Simulation summary

ωB97M(2) with measured sublimation enthalpies and rev-vdW-DF2's formation energy of the solid gives the reaction Cu(acac)2(g) + 4 [AlH(CH3)2]2(g) → CuAl2(s) + 2 Al(acac)(CH3)2(g) + 4 Al(CH3)3(g) + 4 H2(g) (acac: acetylacetonate) (remark: the same calculation in ωB97M-V missed its lab check) a ΔH(298 K) of reaction of -3.14 eV.